HSE06 run on m-hafnia, Bi on the Hf site, charge 0, spin 1/2, about C1 symmetry, nucleus: O with 3 Hf at 2.15 to 2.23 Å and 1 Bi at 2.29 Å, 2.29 Å from the atom with the most spin (remark: this charge is never the stable one) finished: principal component of A(¹⁷O) with the smallest absolute value = -11.0 MHz, intermediate-magnitude principal value of the ¹⁷O hyperfine tensor = -11.0 MHz, largest-magnitude principal value of the ¹⁷O hyperfine tensor = -56.0 MHz, core-polarisation term of the isotropic ¹⁷O HFCC = 12.4 MHz
HSE06-D3(BJ)//r2SCAN+rVV10 run on α-cristobalite SiO2(101) with 4.9 single silanols per nm², reaction O-AlEt2* + H → O-AlEt* + C2H6 (ligand's removal by a hydrogen atom; following O-H* + AlEt3 → O-AlEt2* + C2H6; the grafted Al is bonded to one O and one OH of the surface), 1.63 nm² cell (remark: not checked against measurements) finished: E(pre-reaction complex) − E(surface) − E(gas-phase reactant) = 0.06 eV, reaction energy from separated reactants to separated products = -0.95 eV, energy of reaction with all products still adsorbed, relative to the isolated reactants = -1.24 eV, desorption energy of the gas-phase product = 0.30 eV
RPBE//rev-vdW-DF2 run on H loss from Ru(C6H6)(chd)* to give Ru(cyclo[CCHCHCHCHCH])(chd)*, with H left adsorbed, on Ru(10-15) already covered by 5.9 adsorbed CO per nm², 1.69 nm² cell, chd: 1,3-cyclohexadiene (remark: any barrier to entering the layer is left out) finished: E_TS − E(gas-phase reactant) = 0.50 eV
DD-r2SCAN run on β-gallium(III) oxide, Zn-Cl pair (Zn_{Ga}–Cl_{O}), ground-state configuration in each charge state (remark: not checked against measurements) finished: relaxation volume in charge state +2 with the Fermi level at the valence band maximum = 11.8 Å3, relaxation volume of the defect with charge +2, electron chemical potential at the CBM = 26.2 Å3, linear strain dependence of the formation energy under in-plane biaxial tension on (001), defect charge +2, Fermi level pinned at the valence band edge = -116 meV/%, ∂E_form/∂ε for [100] uniaxial loading with free lateral relaxation, tensile strain positive, charge +2, Fermi energy at the VBM = 34 meV/%
PBEsol on HSE06 geometries run on wurtzite gallium(III) nitride, Sc-Fe pair (Sc_{Ga}–Fe_{Ga}), charge +1, spin 2, about C1 symmetry, nucleus: Sc with 4 N at 2.04 to 2.13 Å, part of the defect, 3.2 Å from the atom with the most spin (remark: not checked against measurements) finished: nuclear quadrupole coupling constant of ⁴⁵Sc = -7.51 MHz
PBEsol run on CoSi2 in Fm-3m, off-center F on Co's site (remark: not checked against measurements) finished: formation energy above that of the most favorable F site, at the Co-rich extreme where the formation energy of a native defect falls to zero = 0.18 eV
r2SCAN molecular dynamics run on 4H-SiC(0001), with one H on each top Si atom, recoil ejection of SiH from the surface, kick 50° from the outward normal at a random open azimuth to the group SiH as a whole, which has 3 Si-C bonds to the surface and whose Si lies 1.49 Å below the highest atom, 0.98 nm² cell at 0 K, one trajectory after a recoil of 14.91 eV finished: Δz(SiH, t = 8.36 fs) = 0.52 Å, Δz(SiH, t = 17.41 fs) = 1.00 Å, Δz(SiH, t = 29.84 fs) = 1.53 Å, Δz(SiH, t = 43.39 fs) = 2.02 Å, Δz(SiH, t = 59.97 fs) = 2.52 Å, Δz(SiH, t = 78.38 fs) = 3.01 Å
HSE06 ΔSCF on r2SCAN+rVV10 geometries run on bare (0001) surface of α-Al2O3, Al atom (bonded to 3 N, and to 3 O of the surface) of intact adsorbed Al(NMe2)3, adsorbed at an areal density of 0.73/nm² (remark: its lab check passed, but had no case like this; partly dissociated, with a bond stretched by over 18%) finished: aluminum 2p3/2 core-electron binding energy shift (ΔCEBE) from the same level in the substrate = 1.21 eV
r²SCAN run on additional Cl atom in a-Ir45Ta55, single cell, lowest-energy configuration, local environment Ta (2.41, 2.42, 2.49, 2.52, 2.52, 2.69 Å) (remark: a most stable site has a host atom moved to another place, and a lower one may have been missed; a learned potential made the glass) finished: net Bader charge of the chlorine atom = -0.99 e, approximate V̄_Cl per atom = 14.7 Å3, largest displacement magnitude among host atoms (on Ir) = 3.29 Å
r2SCAN ΔSCF on r2SCAN+rVV10 geometries run on clean surface of InGaZnO4 in the amorphous phase, C atom (bonded to H and 2 C; one of 5 alike) of intact adsorbed aniline, adsorbed at an areal density of 0.86/nm² (remark: not checked against measurements; one small patch, and a learned potential made the glass) finished: core-electron binding-energy shift of C 1s relative to C bonded to H and 2 C in aniline vapour, averaged over 5 such atoms = 0.91 eV, initial-state part of the C 1s shift (relative to C bonded to H and 2 C in gaseous aniline, a mean over 5 such atoms) = 1.98 eV, final-state (screening) part of the C 1s shift (relative to C bonded to H and 2 C in gaseous aniline, a mean over 5 such atoms) = -1.07 eV
HSE06 on r2SCAN geometries run on non-crystalline In-Zn oxide of metal composition In:Zn = 1:5, Zn atom (bonded to 5 O; 3.97 Å from the defect) at an O vacancy holding two H (charge +2; as one H on metal and a hydroxyl; the missing O was bonded to 2 In and 2 Zn; nearest metals Zn at 1.8 Å, In at 2.4 Å, In at 2.4 Å, Zn at 2.8 Å and Zn at 3.6 Å) (remark: such values missed their lab check; a learned potential made the glass) finished: C_Q(⁶⁷Zn) = 6.1 MHz
LAK on r2SCAN geometries run on non-crystalline Ga-Zn oxide of metal composition Ga:Zn = 5:1, O atom (bonded to 3 Ga and 1 Zn; 2.77 Å from the defect) at an O vacancy (charge 0; the missing O was bonded to 3 Ga; nearest metals Ga at 1.4 Å, Ga at 1.6 Å, Ga at 2.0 Å, Ga at 2.8 Å and Zn at 3.1 Å) (remark: such values missed their lab check; a learned potential made the glass; the sign means little, as η is near 1) finished: ¹⁷O quadrupole coupling constant (C_Q) = -3.05 MHz
optB88-vdW//rev-vdW-DF2 run on the reaction Ti(N(CH3)2)3Cp(g) + 2 SiH4(g) → TiSi2(s) + CpH(g) + 3 CH3NCH2(g) + 5 H2(g) (remark: this method missed its lab check, putting depositions too far uphill) finished: reaction energy from total electronic energies = 4.38 eV, ΔG_rxn (200 °C, each gas at 1 bar) = -0.06 eV, ΔG_rxn (300 °C, each gas at 1 bar) = -0.86 eV, ΔG_rxn (400 °C, each gas at 1 bar) = -1.67 eV
transition-state theory on PBEsol with r2SCAN+rVV10's prefactor run on adsorbed Sn monomer at a type-B step (triangular microfacet) on Ag(111) (remark: the same calculation in r2SCAN+rVV10 missed its lab check on barriers; the adatom is metastable, as it's lower once it enters or rearranges the surface; only a scale, as the barrier is under 3 kT) finished: rate constant k(25 °C) per path for terrace hops = 2.2e+11 s⁻¹, rate constant k(100 °C) per path for terrace hops = 3.2e+11 s⁻¹, rate constant k(250 °C) per path for terrace hops = 4.7e+11 s⁻¹, rate constant k(400 °C) per path for terrace hops = 5.9e+11 s⁻¹